When the dissociation step [PbF(H2O)3]⁺ = [PbF(OH)(H2O)2] + H⁺ (aqueous) is calculated with ωB97M-V/C-PCM//B3LYP-D4 with no outer waters and a literature proton hydration energy (remark: the same calculation in ωB97M-V/SMD missed its lab check), the acid dissociation constant (pKa) at 25 °C is 4.0.

When the gas-phase dissociation Mo(PMe3)2 → Mo(PMe3) + PMe3 is calculated with PBE0-D3(BJ)//ωB97X-D3(BJ) (remark: not checked against measurements; a ground state's spin is unsure), the 0 K bond dissociation energy is 0.87 eV.